{"formula": "C₁₂H₁₃CdCl₂N₅", "sg": "P1̄, #2", "xc": "r2SCAN+rVV10", "Cd 4d PDOS per atom integrated over occupied states": 10, "mean energy of the filled cadmium 4d states measured from the valence band edge [eV]": -6.72, "C 2p PDOS per atom integrated over occupied states": 2.8, "mean energy of the filled carbon 2p states measured from the valence band edge [eV]": -4.86, "N 2p PDOS per atom integrated over occupied states": 3.2, "mean energy of the filled nitrogen 2p states measured from the valence band edge [eV]": -4.89}